Calculated properties

| formula | space group | case | functional | remark | result |
|---|---|---|---|---|---|
| TiW<sub>4</sub>(0001) surface | R-3m, no. 166 | 9.2 Å film | PBE | - | mean density of states in a window of roughly ±0.2 eV centred on E<sub>F</sub> 0.805 states/eV per atom |
| eta-AuSn4 | Ccce | (001) surface, 6.7 Å film | PBE | - | mean density of states in a window of roughly ±0.2 eV centred on E<sub>F</sub> 0.559 states/eV per atom |
| CuSe | P4/nmm, no. 129 | isolated sheet, 1 layer | revPBE+D3(BJ) | - | mean density of states in a window of roughly ±0.2 eV centred on E<sub>F</sub> 0.632 states/eV per atom |
| Ag2In3 | P-3m1 | (10-10) surface, 8.1 Å film | PBEsol | doubtful | mean density of states in a window of roughly ±0.2 eV centred on E<sub>F</sub> 0.337 states/eV per atom |
| alpha′-CoFe(110) surface | - | 7.9 Å film | LDA | - | mean density of states in a window of roughly ±0.2 eV centred on E<sub>F</sub> 0.759 states/eV per atom; spin polarisation in the vicinity of the Fermi level -55.19 %; largest single-site spin moment (m<sub>max</sub>) 2.821 Bohr magnetons |
| Ca2N | - | (11-20) film, about 9 Å thick, with Sr for the outermost Ca | PBEsol | - | mean density of states in a window of roughly ±0.2 eV centred on E<sub>F</sub> 0.378 states/eV per atom |
| NbPdS<sub>6</sub>Ta | Cm, no. 8 | - | LDA | - | mean density of states in a window of roughly ±0.2 eV centred on E<sub>F</sub> 0.155 states/eV per atom |
| MgCuO2 | I41/amd | (001) surface, 6.8 Å film | PBE | - | mean density of states in a window of roughly ±0.2 eV centred on E<sub>F</sub> 0.412 states/eV per atom |
| CHfNTi(110) surface | P4/mmm, no. 123 | 9.0 Å film | PBEsol | - | mean density of states in a window of roughly ±0.2 eV centred on E<sub>F</sub> 0.256 states/eV per atom |
| G-phase Al<sub>12</sub>Mn(001) surface | - | 3.7 Å film | WC | - | mean density of states in a window of roughly ±0.2 eV centred on E<sub>F</sub> 0.563 states/eV per atom; spin polarisation in the vicinity of the Fermi level -36.68 %; largest single-site spin moment (m<sub>max</sub>) 2.571 Bohr magnetons |
| Ta2NbC3 | P-3m1 | (10-10) surface, 8.2 Å film | PBE | - | mean density of states in a window of roughly ±0.2 eV centred on E<sub>F</sub> 0.374 states/eV per atom |
| Rh(311) surface | - | 9.1 Å film | PBEsol | - | mean density of states in a window of roughly ±0.2 eV centred on E<sub>F</sub> 1.487 states/eV per atom |
| ClY | R-3m, no. 166 | isolated sheet, 1 layer | LDA | - | mean density of states in a window of roughly ±0.2 eV centred on E<sub>F</sub> 1.556 states/eV per atom |
| GeNiPtSi(100) surface | P2<sub>1</sub>, no. 4 | 9.7 Å film | r2SCAN | - | mean density of states in a window of roughly ±0.2 eV centred on E<sub>F</sub> 0.446 states/eV per atom |
| SnSi4C3Ge2 | R3m | (11-20) surface, 7.0 Å film | r2SCAN+SOC | - | mean density of states in a window of roughly ±0.2 eV centred on E<sub>F</sub> 0.176 states/eV per atom |
| 2H-TaS2 | P63/mmc | - | vdW-DF-C09 | - | mean density of states in a window of roughly ±0.2 eV centred on E<sub>F</sub> 0.756 states/eV per atom |
| B1 LaSe(001) surface | - | 18.3 Å film | PW91 | - | mean density of states in a window of roughly ±0.2 eV centred on E<sub>F</sub> 0.603 states/eV per atom |
| GeNi<sub>2</sub>Si | P2<sub>1</sub>, no. 4 | - | r2SCAN | - | mean density of states in a window of roughly ±0.2 eV centred on E<sub>F</sub> 0.332 states/eV per atom |
| NbSi<sub>6</sub>Ta<sub>2</sub>(001) surface | C222, no. 21 | 19.8 Å film | PBE | - | mean density of states in a window of roughly ±0.2 eV centred on E<sub>F</sub> 0.577 states/eV per atom |
| Al<sub>5</sub>Cu<sub>4</sub>Fe | P4/mmm, no. 123 | - | LDA | - | mean density of states in a window of roughly ±0.2 eV centred on E<sub>F</sub> 0.248 states/eV per atom |
| HfWN2 | P-6m2 | - | PBE | - | mean density of states in a window of roughly ±0.2 eV centred on E<sub>F</sub> 0.157 states/eV per atom; mean carrier speed at the Fermi energy 2.627 10⁵ m/s |
| MnZn(110) surface | Pm-3m, no. 221 | 4.2 Å film | PBEsol | - | mean density of states in a window of roughly ±0.2 eV centred on E<sub>F</sub> 1.371 states/eV per atom; largest single-site spin moment (m<sub>max</sub>) 3.002 Bohr magnetons |
| L10 NiCu | P4/mmm | (110) surface, 10.5 Å film | PBEsol | doubtful | mean density of states in a window of roughly ±0.2 eV centred on E<sub>F</sub> 1.363 states/eV per atom |
| bunsenite (NiO) | - | (001) slab, 8.4 Å film | vdW-DF-cx | not the ground state | mean density of states in a window of roughly ±0.2 eV centred on E<sub>F</sub> 0.825 states/eV per atom; largest single-site spin moment (m<sub>max</sub>) 1.315 Bohr magnetons |
| face-centered cubic Ti(110) surface | - | 10.0 Å film | r2SCAN | - | mean density of states in a window of roughly ±0.2 eV centred on E<sub>F</sub> 1.329 states/eV per atom |
| FeNi(100) surface | P4/nmm, no. 129 | 5.0 Å film | PBE | - | mean density of states in a window of roughly ±0.2 eV centred on E<sub>F</sub> 1.391 states/eV per atom; spin polarisation in the vicinity of the Fermi level -71.66 %; largest single-site spin moment (m<sub>max</sub>) 2.848 Bohr magnetons |
| Ge<sub>2</sub>NiPd(010) surface | P2<sub>1</sub>/m, no. 11 | 5.2 Å film | vdW-DF | doubtful | mean density of states in a window of roughly ±0.2 eV centred on E<sub>F</sub> 0.405 states/eV per atom |
| CrN<sub>3</sub>Ti<sub>2</sub>(001) surface | Immm, no. 71 | 4.4 Å film | r2SCAN | - | mean density of states in a window of roughly ±0.2 eV centred on E<sub>F</sub> 0.386 states/eV per atom; spin polarisation in the vicinity of the Fermi level -3.50 %; largest single-site spin moment (m<sub>max</sub>) 2.484 Bohr magnetons |
| delta-H<sub>2</sub>Ti | - | - | LDA | - | mean density of states in a window of roughly ±0.2 eV centred on E<sub>F</sub> 0.590 states/eV per atom; mean carrier speed at the Fermi energy 1.894 10⁵ m/s |
| PdSn4 | Ccce | - | revPBE | - | mean density of states in a window of roughly ±0.2 eV centred on E<sub>F</sub> 0.354 states/eV per atom |
| Y4AgHg2In | R-3m | (11-20) surface, 10.3 Å film | r2SCAN+rVV10 | - | mean density of states in a window of roughly ±0.2 eV centred on E<sub>F</sub> 0.918 states/eV per atom |
| Ga<sub>2</sub>Ta<sub>3</sub> | - | film, in (100) orientation,, about 10 Å thick | PBEsol | - | mean density of states in a window of roughly ±0.2 eV centred on E<sub>F</sub> 0.665 states/eV per atom |